Computed values

Q: What does RPBE//rev-vdW-DF2 give for the reaction Zn(Me-amd)* → Zn* + Me-amd* on Cu(111) (Me-amd: N,N'-dimethylacetamidinate) (remark: this method puts whole depositions too far uphill)?
A: The reaction energy (each species adsorbed separately) is 0.25 eV.

Task: estimate the LAK on r2SCAN geometries result for an O atom (bonded to 2 In and 1 Ga; 3.63 Å from the defect) at interstitial H (charge +1; as a hydroxyl; nearest metals In at 2.5 Å, In at 2.7 Å, In at 2.7 Å, Ga at 2.8 Å and Ga at 2.9 Å) in amorphous In-Ga oxide (In:Ga = 3:1) (remark: such values missed their lab check; a learned potential made the glass; includes a lasting rearrangement of the glass).
Answer: quadrupole coupling C_Q of ¹⁷O 4.31 MHz

Task: estimate the PBEsol ΔSCF on r2SCAN+rVV10 geometries result for a surface O atom (bonded to Si, and to Hf of the adsorbate; 0.5 Å below the adsorbate-free surface's top heavy atom; one of 2 alike) beside the adsorbed product of the step O-H* + O-HfI3* → (O)2HfI2* + HI (earlier: HfI4 binds at O-H and loses I as HI) on amorphous SiO2 surface with OH at an areal density of 4.1 nm⁻² (adsorbate coverage of 0.69 per nm²) (remark: its lab check passed, but had no case like this; one small patch, and a learned potential made the glass; the surface is metastable, as it has a lower form; the product may have lower forms).
Answer: core-level O 1s binding energy (from the vacuum level of the adsorbate-free surface, calibrated to one measured line) 537.48 eV and core-level O 1s binding-energy shift (relative to the substrate's own line) -0.68 eV

Q: What does ωB97M(2)//PBE0-D3(BJ) give for the gas-phase reaction MoO2F2 + NH3 → MoO2F(NH2) + HF (remark: not checked against measurements; the saddle lies below the separated products; the barrier from the reactants' complex may be much higher)?
A: The activation enthalpy at 298 K (one step, from separated reactants) is 39.8 kJ/mol.

Task: estimate the r2SCAN meta-GGA result for an O atom (bonded to 1 In and 2 Ga; 3.58 Å from the defect) at interstitial H (charge +1; as a hydroxyl; nearest metals Zn at 2.4 Å, Ga at 2.5 Å, Ga at 2.5 Å, In at 2.6 Å and In at 3.0 Å) in low-density non-crystalline InGaZnO4 (mass density 5.53 g/cm³) (remark: such values missed their lab check; a learned potential made the glass).
Answer: quadrupole coupling C_Q of ¹⁷O 5.73 MHz and field-gradient asymmetry η 0.64

Task: estimate the r2SCAN with HSE06 band edges result for interstitial As in Ta3N5 in Cmcm (remark: a lower state may be missing).
Answer: transition level above valence band (+3/+1) 1.67 eV, transition level below conduction band (+3/+1) 0.60 eV, transition level above valence band (+1/-1) 2.06 eV and transition level below conduction band (+1/-1) 0.21 eV

Q: What does LC-ωPBE-D3(BJ)/SMD//B3LYP-D4 give for H3O⁺-mediated B–O bond hydrolysis in B(OH)2–OB(OH)2 (B2O3 cluster model) in aqueous solution (associative attack at 1 molar etchant, with 3 more water molecules included explicitly) (remark: this method missed its lab check; probably too high, as the hydronium must stay beside the bond)?
A: The Gibbs energy barrier at 25 °C (largest rise from the reactants or any minimum reached first) is 66.8 kJ/mol and the log10 of the Eyring rate per bond in s⁻¹ (25 °C, 1 mol/L of etchant) is 1.1.

Task: estimate the HSE06 hybrid DFT result for ruthenium incorporated on the hafnium sublattice in monoclinic hafnium(IV) oxide (total magnetic moment 0 μB for q = -2 and 1 μB for q = -3) (remark: a lower electronic state was found; one charge is never the lowest (negative U); the carrier changes its orbital on the way; one vibration describes it poorly; the host also self-traps holes; from an extrapolated curve; such barriers missed their lab check, and real ones can be far lower).
Answer: Marcus capture barrier (hole capture at charge -3) 0.90 eV

Task: estimate the RPBE + Boltzmann transport with electron-phonon scattering result for L21 ScCu2Ga (remark: the same calculation in r2SCAN missed its lab check).
Answer: phonon-limited resistivity at 295 K 20.2 μΩ cm and electron mean free path at 295 K, as ρλ over the phonon-limited resistivity 6.45 nm

Q: What does r2SCAN-D4//ωB97X-D3(BJ) give for the electron-induced loss of a singly charged chlorine cation from gas-phase SiCl2(OH) leaving neutral SiCl(OH) and 2 free electrons (remark: not checked against measurements)?
A: The thermochemical threshold energy at 0 K is 16.06 eV.

Task: estimate the ωB97M-V//r2SCAN+rVV10 with a CCSD(T) cluster correction result for the reaction SiH2(g) + H* → SiH3* (insertion in a surface bond) at a surface Si atom on H-terminated Si(001)-(2×1) under +1.5% in-plane strain (in-plane supercell area 2.44 nm²) (remark: not checked against measurements; a structure isn't fully relaxed).
Answer: reaction energy (from the separated reactants to the product) -2.74 eV

Q: What does RPBE give for the fcc Rh(111) / Ir2Si-terminated MnP-type IrSi(101) junction (bottom-up layer order, 12:3 surface-cell ratio, up to 2.4% applied strain, close-packed rows parallel) (remark: the same calculation in r2SCAN missed its lab check; an idealized interface; a lower structure may exist)?
A: The work of adhesion (between the lower Rh and the upper IrSi) is 3.00 J/m².

Q: What does r2SCAN+rVV10 give for Nd-doped monoclinic HfO2 (P21/c) with Nd on 6.25% of cation sites and charge-compensating vacancies on 1.56% of O sites (fully relaxed, single Hf30Nd2O63 SQS)?
A: The mean static permittivity (at fixed strain) is 17.7, the lowest principal static permittivity (at fixed strain) is 14.8, the middle principal static permittivity (at fixed strain) is 18.5 and the highest principal static permittivity (at fixed strain) is 19.9.

Q: What does one-shot HSE06 on r2SCAN+rVV10 orbitals and geometries give for an unsupported 5-cation-layer ZrO2 (111) slab cleaved from the monoclinic P21/c phase (surface loading of 3 NH3 for every 49 Å² of each face) (remark: not checked against measurements; sensitive to the arrangement of H; the k-mesh can miss a band edge)?
A: The ionisation energy (mean of both faces) is 5.26 eV, the electron affinity (mean of both faces) is 0.69 eV and the computed band gap (counting any surface states) is 4.57 eV.

Q: What does r2SCAN+rVV10 give for a surface Al atom (bonded to F and 3 N; 1.7 Å below the adsorbate-free surface's top heavy atom) beside reacted AlMe2Cl (split into C2H6Al (on Al and F) and Cl (on Al)) on AlN(0001), with three F for every four top Al atoms (coverage 1.00 per nm²) (remark: the slab has an unscreened polarization field; other products may be lower)?
A: The bond length Al-F is 1.65 Å, the shortest bond length Al-N is 1.91 Å and the longest bond length Al-N is 1.92 Å.

Q: What does rev-vdW-DF2 give for Ni(CH2CHCH2) on the Al/Ni-terminated (110) surface of NiAl at an initial Al(CH3) coverage of 6.4 nm⁻² (slab cell with a surface area of 0.94 nm²) (remark: the layer rearranges into a higher form than its reference, and a lower one may exist)?
A: The shortest bond from adsorbate Ni to surface Ni is 2.45 Å, the shortest bond from adsorbate Ni to surface Al is 2.55 Å, the longest Ni-C bond length within the adsorbate is 2.08 Å, the C-H bond length within the adsorbate is 1.09 Å and the C-C bond length within the adsorbate is 1.41 Å.

Q: What does HSE06 hybrid DFT give for the tetragonal polymorph of Hf0.5Zr0.5O2 (P42/nmc) with 12.5% of its cation sites taken by Y and 6.25% by W (fully relaxed, single Hf13Zr13Y4W2O64 SQS) (remark: not checked against measurements; the tetragonal cell is distorted, and is tetragonal only on average)?
A: The computed band gap (counting any defect levels) is 4.62 eV.

Q: What does HSE06 hybrid DFT give for ZrO2:(Ba,Nb) in the polar Pca2₁ phase, on 3.12% and 6.25% of cation sites respectively (fully relaxed, single Zr29Nb2BaO64 SQS) (remark: not checked against measurements)?
A: The computed band gap (counting any defect levels) is 4.56 eV.

Task: estimate the rev-vdW-DF2 result for an adlayer of atomic O on Al-terminated Al3Ta(110) (1.4 nm² cell) (remark: not checked against measurements; the surface itself rearranges; at best metastable in rev-vdW-DF2; lies above a mixture of thinner and denser layers in rev-vdW-DF2; may be far too high, as forms that rebuild the surface were set aside).
Answer: mean formation energy per adsorbate (18.6 per nm², against O2(g)) -4.18 eV and mean formation energy per adsorbate (19.4 per nm², against O2(g)) -4.18 eV

Task: estimate the r2SCAN+rVV10 result for 6-atom Cu nucleus on a Ru(0001) substrate (lowest-energy isomer identified, without surface reaction) (remark: this method missed its lab check; the program warned about an electronic state).
Answer: binding energy per atom against isolated adatoms (positive if bound) 0.33 eV and energy to detach one atom as an isolated adatom 0.49 eV

Q: What does DLPNO-CCSD(T)/CBS//B3LYP-D4 plus ωB97M-V/SMD solvation give for the splitting of the silicon model compound Si(SiH3)(OH)2-SiH3 at the Si-Si bond by the HF2⁻ anion in water (associative attack at 1 molar etchant, with 3 more water molecules included explicitly) (remark: this method missed its lab check)?
A: The Gibbs energy barrier at 25 °C (largest rise from the reactants or any minimum reached first) is 56.9 kJ/mol and the log10 of the Eyring rate per bond in s⁻¹ (25 °C, 1 mol/L of etchant) is 2.8.

Q: What does LAK with a full core hole on r2SCAN geometries give for an O atom (neighbours Ga at 1.85 Å (which has 5 O), In at 2.05 Å (5 O), In at 2.05 Å (4 O)) in amorphous In-Ga-Zn oxide (In:Ga:Zn = 4:1:1) (defect-free, quenched sample 2, 1 eV broadening, energy scale calibrated to ZnO's measured peak) (remark: not checked against measurements; a learned potential made the glass)?
A: The peak cross-section of the O K-edge absorption (1st of 2 peaks) is 1.14 Mb and the peak cross-section of the O K-edge absorption (2nd of 2 peaks) is 1.01 Mb.

Task: estimate the rev-vdW-DF2 result for *CH3CCH → *CH3CC + *H over Mo(111).
Answer: C-H distance in the transition state (breaking bond) 1.57 Å, magnitude of the transition state's imaginary frequency (rigid slab) 980 cm-1, net Bader charge on the adsorbate in the transition state -1.57 e and zero-point correction to the forward barrier -0.13 eV

Task: estimate the LAK on r2SCAN geometries result for an O vacancy (charge +1; the missing O was bonded to 2 Ga and 1 Zn; nearest metals Ga at 1.7 Å, Zn at 2.6 Å, Zn at 3.1 Å, Ga at 3.2 Å and Zn at 3.5 Å) in amorphous In-Ga-Zn-O (In:Ga:Zn = 1:3:6) (remark: not checked against measurements; a learned potential made the glass; this form is never the stable one in HSE06).
Answer: standard deviation of the whole ESR pattern from In, Ga and H hyperfine splittings 138.7 mT, standard deviation of the whole ESR pattern from In, Ga and H hyperfine splittings (without the nucleus that adds most) 23.4 mT and participation ratio of the spin (as a share of a cell of about 150 atoms) 0.025

Task: estimate the DD-RSH-CAM result for an interstitial chromium atom in ferroelectric lithium metaniobate (remark: the guest may have taken a host atom's site; this charge state isn't settled).
Answer: distance from the Cr atom to its nearest neighbour, O (charge +5) 1.77 Å, distance from the Cr atom to its nearest neighbour, O (charge +4) 1.81 Å and distance from the Cr atom to its nearest neighbour, O (charge +3) 1.98 Å

Q: What does r2SCAN+rVV10//rev-vdW-DF2 give for CH3C(O)CC(CH3)O* → CH3C(C)O* + CH3CO* on Ru/Si-terminated RuSi(110) with the CsCl structure (remark: not checked against measurements)?
A: The reaction energy (each species adsorbed separately) is 0.52 eV.

Task: estimate the ωB97X-D3(BJ) result for the transition state of the gas-phase silylation Mo(CH2CHCH2)Cp(CO)2 + Si2H6 → Mo(SiH3)Cp(CO)2 + SiH3CH2CHCH2 (on the S = 0 spin surface).
Answer: Si-C distance (forming bond) 2.35 Å and Si-C Mayer bond order (forming bond) 0.45

Task: estimate the transition-state theory on optB88-vdW//r2SCAN+rVV10 result for the reaction Mo(PhEt)2 → Mo(PhEt)* + PhEt* (Mo(PhEt)2 = bis(ethylbenzene)molybdenum) on bare Pt(111) (1.07 nm² cell, gas at 10 Pa) (remark: r2SCAN+rVV10 missed its lab check on sticking probabilities; from a constrained structure, not a true saddle; its electronic state is in doubt; with estimated vibrations).
Answer: log10 of the reverse rate constant in s⁻¹ (250 °C) 0.3

Task: estimate the rev-vdW-DF2 result for Cu(cyclo[CCHCHCHCH])(P(CH3)3) adsorbed on Al-terminated θ-CuAl2(001) (remark: some starts fell apart, so it may be short-lived).
Answer: longest C-C bond length within the adsorbate 1.49 Å

Task: estimate the ωB97M-V/C-PCM//B3LYP-D4 result for the transformation of SiF(CH3)2(OSiH3) plus HF into SiF2(CH3)2 plus SiH3(OH) under aqueous conditions (undissociated species, c = 1 mol/L, pure H2O as implicit solvent only) (remark: checked against only a few measurements).
Answer: Gibbs energy of reaction at 25 °C -28.3 kJ/mol

Q: What does r2SCAN meta-GGA give for the twin boundary on (22-41) in WC-type TaN?
A: The shortest N-N distance is 2.59 Å, the shortest N-Ta distance is 2.03 Å and the shortest Ta-Ta distance is 2.71 Å.

Task: estimate the r2SCAN-D4//PBE0-D3(BJ) result for the gas-phase reaction AlMe3 + H2S → AlMe2(SH) + CH4 (remark: not checked against measurements; the barrier from the reactants' complex may be much higher).
Answer: activation enthalpy at 298 K (one step, from separated reactants) -6.5 kJ/mol